Simulation summary

Cs₂CoS₂ (#72) by r2SCAN+rVV10 => F_vib(50 K) 24 meV per atom, F_vib(100 K) 17 meV per atom, F_vib(200 K) -10 meV per atom, F_vib(298 K) -48 meV per atom, F_vib(600 K) -208 meV per atom, F_vib(1000 K) -480 meV per atom
Ba₃Fe₂SnO₉ (#164) by r2SCAN+U => F_vib(50 K) 50 meV per atom, F_vib(100 K) 48 meV per atom, F_vib(200 K) 36 meV per atom, F_vib(298 K) 15 meV per atom, F_vib(600 K) -87 meV per atom, F_vib(1000 K) -281 meV per atom
pseudowollastonite-type BaGeO₃ by DFT (r2SCAN) => F_vib(50 K) 61 meV per atom, F_vib(100 K) 58 meV per atom, F_vib(200 K) 45 meV per atom, F_vib(298 K) 24 meV per atom, F_vib(600 K) -78 meV per atom, F_vib(1000 K) -269 meV per atom
TiGeSi (#63) by DFT (r2SCAN) => F_vib(50 K) 44 meV per atom, F_vib(100 K) 43 meV per atom, F_vib(200 K) 31 meV per atom, F_vib(298 K) 10 meV per atom, F_vib(600 K) -95 meV per atom, F_vib(1000 K) -292 meV per atom
SrV₂O₅ (#59) by r2SCAN+U => F_vib(50 K) 71 meV per atom, F_vib(100 K) 70 meV per atom, F_vib(200 K) 61 meV per atom, F_vib(298 K) 45 meV per atom, F_vib(600 K) -38 meV per atom, F_vib(1000 K) -204 meV per atom
Sr₃P₄ (#43) by r2SCAN+rVV10 => F_vib(50 K) 34 meV per atom, F_vib(100 K) 31 meV per atom, F_vib(200 K) 13 meV per atom, F_vib(298 K) -16 meV per atom, F_vib(600 K) -145 meV per atom, F_vib(1000 K) -375 meV per atom
Sr₃NF₃ (#221) by DFT (r2SCAN) => F_vib(50 K) 36 meV per atom, F_vib(100 K) 33 meV per atom, F_vib(200 K) 16 meV per atom, F_vib(298 K) -11 meV per atom, F_vib(600 K) -136 meV per atom, F_vib(1000 K) -361 meV per atom
BaRu2O8 (C2/m) by DFT (r2SCAN) => F_vib(50 K) 60 meV per atom, F_vib(100 K) 56 meV per atom, F_vib(200 K) 37 meV per atom, F_vib(298 K) 11 meV per atom, F_vib(600 K) -107 meV per atom, F_vib(1000 K) -319 meV per atom